- (11-20)-oriented 2H-silver surface, 5.7 Å thick film: BLYP (remark: doubtful: it includes the strain energy of another functional's geometry) surface energy per unit area 0.4 J/m2 [measured: Ag (Fm-3m): mean surface energy 1.12 J/m² (polycrystal)]
- (11-20)-oriented C3Mo2W surface (P-6m2), 5.8 Å thick film: r2SCAN surface energy per unit area 3.7 J/m2
- (100)-oriented cristobalite-type boron arsenate surface, 4.5 Å thick film: PBEsol surface energy per unit area 1.4 J/m2
- (11-20)-oriented CoOPdSe surface (R3m), 6.3 Å thick film: PET-MAD-S 1.6 (machine-learned potential) surface energy per unit area 0.8 J/m2
- Pb2Sn4Se3Te3 (P2/m), (110) surface, 3.8 Å film: PBE (remark: doubtful: it includes the strain energy of another functional's geometry) surface energy per unit area 0.4 J/m2
- (11-20)-oriented CsF2Rb surface (R-3m), 8.4 Å thick film: PBE+D3 (remark: doubtful: it includes the strain energy of another functional's geometry) surface energy per unit area 0.4 J/m2
- Al5P3As2 (R3m), (11-20) surface, 7.9 Å film: TPSS (remark: doubtful: it includes the strain energy of another functional's geometry) surface energy per unit area 0.8 J/m2
- (11-20)-oriented Al3NiPd surface (P3m1), 4.1 Å thick film: PET-OMat-S (machine-learned potential) surface energy per unit area 1.4 J/m2
- C49 HfSi2 (Cmcm), (110) surface, 14.3 Å film: r2SCAN (remark: doubtful: it includes the strain energy of another functional's geometry) surface energy per unit area 1.9 J/m2
- (11-20)-oriented CrMnTe2 surface (R3m), 4.4 Å thick film: MACE-MPA-0 (machine-learned potential) surface energy per unit area 0.3 J/m2
- (111)-oriented CdZr3 surface (Pm-3m), 10.1 Å thick film: PBEsol surface energy per unit area 1.7 J/m2
- orthorhombic NaO4Cl (Cmcm), (001) surface, 10.7 Å film: PW91 (remark: doubtful: it includes the strain energy of another functional's geometry) surface energy per unit area 0.2 J/m2
- (111)-oriented A15 tungsten surface, 8.4 Å thick film: PET-MAD-S 1.6 (machine-learned potential) surface energy per unit area 3.9 J/m2 [measured: W (bcc, Im-3m): mean surface energy 2.8 J/m²]
- (110)-oriented cubic boron nitride surface, 7.6 Å thick film: PBEsol surface energy per unit area 3.2 J/m2
- (11-20)-oriented AsGaInP surface (P3m1), 8.3 Å thick film: PET-MAD-S 1.6 (machine-learned potential) surface energy per unit area 0.6 J/m2
- (001)-oriented B31 manganese phosphide surface, 5.8 Å thick film: PBE surface energy per unit area 1.9 J/m2